{"compound": "a-InGaZnO4", "system": "Zn atom (neighbours O at 1.95, 1.96, 2.04 and 2.10 Å; nearest metal Zn at 2.89 Å; 2.23 Å from the defect) at an O vacancy (charge +2; the missing O was bonded to 1 In, 1 Ga and 2 Zn; nearest metals Zn at 2.2 Å, Zn at 2.4 Å, Ga at 2.5 Å, In at 2.6 Å and Ga at 3.5 Å)", "method": "r²SCAN", "remark": "such values missed their lab check; a learned potential made the glass", "C_Q(⁶⁷Zn) [MHz]": 29.2, "electric field gradient asymmetry parameter": 0.78}